DFT results

Calculations on Au4K2AsP in C2, No. 5 (superlattice with a 3 + 3 repeat) with DFT-r2SCAN yield a V/N of 31.3 Å³/atom.

With DFT-r2SCAN, we obtain for CuRbC2 in P4_2/mmc, No. 131 a lowest photon energy hν with α ≥ 10 μm⁻¹ of 2.413 eV, a R at 589 nm of 17.51 %, a n(589 nm) of 2.438, an imaginary part of the refractive index at 589 nm of 0.043, a n(193 nm) of 1.500 and an imaginary part of the refractive index at 193 nm of 0.392.

Calculations on CaCdO2 in P4/nmm (4 + 4 superlattice) with SevenNet-0 (machine-learned potential) yield a V/N of 13.9 Å³/atom.

With MACE-MPA-0 (machine-learned potential), we obtain for MoWV8 in P4/n (2 + 2 superlattice) a bulk modulus K of 208 GPa.

Measurements on CdSe (F-43m) find a band gap of 1.7 eV (zincblende, 300 K). With mBEEF, we obtain for zinc-blende CdSe in F-43m a theoretical band gap of 1.22 eV.

With DFT-r2SCAN, we obtain for Nb4TiHf in C2/m, No. 12 (superlattice with a 2 + 2 repeat) a V/N of 18.5 Å³/atom.

Calculations on TiCuAu in P6/mmm (1 + 1 superlattice) with DFT-r2SCAN yield an E_form of -0.18 eV per atom.

With DFT (LDA), we obtain for CuSiAsS in R3m, No. 160 (remark: doubtful: the gap is so narrow that the bands may be inverted) an orientationally averaged effective hole mass (harmonic average) of 0.262 m0.

With PET-OMat-S (machine-learned potential), we obtain for InScN2 in Cmmm, No. 65 (superlattice with a 1 + 1 repeat) an E_form of -0.79 eV per atom.

With DFT-PBEsol, we obtain for MgAsP in C222, No. 21 (superlattice with a 2 + 2 repeat) (remark: doubtful) a direction-averaged optical dielectric constant of 10.45 and a static refractive index n(0) averaged over directions of 3.233.

Calculations on ScCdMgN in P2/m, No. 10 (superlattice with a 3 + 3 repeat) with DFT-r2SCAN yield a theoretical band gap of 0.00 eV.

With SG4, we obtain for Pd2Mo in I4/mmm, No. 139 a DOS near E_F (about ±0.4 eV) of 0.744 states/eV per atom.

Calculations on GaNi4FeMnSi in P4mm, No. 99 (superlattice with a 2 + 2 repeat) with HSEsol yield a theoretical band gap of 0.00 eV.

With DFT-r2SCAN, we obtain for HgCdP4 in F222, No. 22 a V/N of 22.5 Å³/atom.

Calculations on Ga6N3P2As in Pm, No. 6 with DFT-r2SCAN yield a volumetric mass density of 5.263 g cm⁻³, an average distance from each atom to its closest neighbor of 2.069 angstrom, a unit-cell edge length a of 6.159 angstrom, a unit cell dimension b of 3.551 angstrom, a lattice constant c of 8.618 angstrom and a conventional unit-cell parameter β of 91.01 °.

With DFT-r2SCAN, we obtain for ScHfN2 in P4/mmm a V/N of 11.4 Å³/atom.